With r2SCAN, we obtain for the wurtzite AlAs (11$\bar{2}$0) surface (space group No. 186) (8.1-Å-thick slab) an ionization potential of 5.80 eV. Experiment gives AlAs (F-43m) an ionisation energy of 6 eV. With PBEsol, we obtain for the (11-20) surface of PbCdTe2 (space group R-3m) (6.6 Å film) an ionization potential of 4.62 eV. With HSE06@PBE, we obtain for a (010)-cut slab of BaS$_2$Sn (t ≈ 12 Å, outermost Ba atoms replaced with Sr) an ionization potential of 4.41 eV. Calculations on the ilmenite-type NaNbO$_3$ (10$\bar{1}$1) surface (space group No. 148) (17.7-Å-thick slab) with HSE06@PBE yield an ionization potential of 7.71 eV. With PBEsol, we obtain for the MgO$_3$Si (100) surface (space group No. 12) (20.7-Å-thick slab) an ionization potential of 6.55 eV. With LDA, we obtain for a (11$\bar{2}$0)-cut slab of B$_2$NP (thickness ≈ 7 Å, indices referred to the ordered cell) an ionization potential of 5.22 eV. Calculations on the monoclinic O$_2$Zr (001) surface (space group No. 14) (7.8-Å-thick slab) with revPBE yield an ionization potential of 6.98 eV. Calculations on a two-dimensional crystal of HfSe$_4$Zr with HSE06 yield an ionization potential of 5.96 eV. Calculations on the GaInN$_2$ (11$\bar{2}$0) surface (space group No. 156) (5.0-Å-thick slab) with PBEsol yield an ionization potential of 5.34 eV. With HSE06@PBE, we obtain for the Al$_3$Ga$_2$NP$_4$ (010) surface (space group No. 8) (3.7-Å-thick slab) an ionization potential of 6.36 eV. Calculations on the Ge$_5$Si (100) surface (space group No. 44) (8.0 Å slab, dangling bonds saturated with H) with PBE yield an ionization potential of 4.48 eV. Calculations on the (010) surface of diaspore (AlHO$_2$) (4.3-Å-thick slab) with HSE06@PBE yield an ionization potential of 9.88 eV.